| compound | symmetry | system | theory | computed band gap [eV] | experiment |
|---|---|---|---|---|---|
| trigonal MgLaAgP2 | P3m1, trigonal | - | WC | 0.7 | - |
| hexagonal BaMgOPo | P63mc, hexagonal | biaxially strained by +3% in the (0001) plane | HLE17 | 2.8 | - |
| monoclinic SiSeS | P2/m, monoclinic | - | HSE06+D3(BJ) | 1.3 | - |
| hexagonal NiB (nickel monoboride) | P63/mmc, hexagonal | - | HSE12s | 0.0 | NiB (Cmcm): band gap = 0 eV (metallic, no gap) |
| AgAlSe2O8 | C2/m | - | HSE | 3.9 | - |
| HfSn3O8 | Pm | - | r²SCAN50 | 7.3 | - |
| orthorhombic BeZnSeTe | Pmm2, orthorhombic | uniaxial strain ∥ [001]: +1.2% | LDA | 1.3 | - |
| clinosafflorite (cobalt diarsenide) | - | - | HSE | 0.3 | band gap = 0.35 eV (thermal gap, approximate) |